| formula | case | functional | force pulling the SiCl back (at 9.86 fs) [eV/Å] | force pulling the SiCl back (at 20.52 fs) [eV/Å] | force pulling the SiCl back (at 34.27 fs) [eV/Å] | force pulling the SiCl back (at 49.62 fs) [eV/Å] | force pulling the SiCl back (at 69.42 fs) [eV/Å] | force pulling the SiCl back (at 93.62 fs) [eV/Å] |
|---|---|---|---|---|---|---|---|---|
| clean Si(100)-p(2×2) buckled-dimer surface after addition of 0.8 HCl per nm² | recoil ejection of SiCl from the surface, recoil: 9.184 eV to whole SiCl, direction: outward normal, Si-Si bonds to surface: 3, depth of group's Si below highest atom: 1.94 Å, cell: 1.18 nm², temperature: 0 K, one trajectory | r²SCAN molecular dynamics | 3.37 | 4.50 | 3.75 | 2.24 | 1.81 | 1.20 |